First-principles data

LAK on r2SCAN geometries predicts that C-substituted AlSb (F-43m, 1.56% C occupancy on the Al site, 2.7×10²⁰ cm⁻³) (periodic doping, neutral charge state, lattice vectors held at pristine r2SCAN+rVV10 values, SOC off) (remark: not checked against measurements) has an atom-projected weight of C at the conduction band edge EC of 3.2 % and a CBM spin splitting (minority − majority) of 0.025 eV. TASK on r2SCAN geometries gives C-doped GaAlAs₂ (P-4m2, 6.25% of Al sites substituted, 6.8×10²⁰ cm⁻³) (ordered alloy, periodic dopants in charge state q = 0, undoped lattice parameters from r2SCAN, w/o SOC) (remark: not checked against measurements) an atom-projected weight of C at the conduction band edge EC of 2.0 % and a CBM spin splitting (minority − majority) of 0.036 eV.